* Ir3Co3Sc2B4 (space group #65): HSE03 (remark: doubtful: the cell and its end members may not have kept one structure) energy of mixing ΔE_mix (reference states: ScIr3B2 and ScCo3B2, both in space group P6/mmm) 9.001 meV per atom